First-principles data

hexagonal MgY2SnO6 (P-6m2) by r²SCAN → electron effective mass m* 0.66 m0
monoclinic SrCa2PbTe4 (P2/m) by r²SCAN (remark: doubtful) → electron effective mass m* 0.40 m0
C12H14Cl4N4O2Pt (P-1), at 4.5 GPa by GLLB-SC → electron effective mass m* 2.63 m0
monoclinic C7H6As2 (P2_1) by HSE06+D3 → electron effective mass m* 1.44 m0
LiGaSe2 (Pccm) by r2SCAN+D3(BJ) → electron effective mass m* 0.52 m0
monoclinic C4H7I2NS2 (Cc), 2.5 GPa by HISS (remark: doubtful) → electron effective mass m* 8.14 m0
monoclinic BaTiS4 (C2/c) by HSE06 (remark: doubtful) → electron effective mass m* 2.12 m0
monoclinic C18H10Cl2N2 (P2_1/c) by MVS (remark: doubtful) → electron effective mass m* 3.72 m0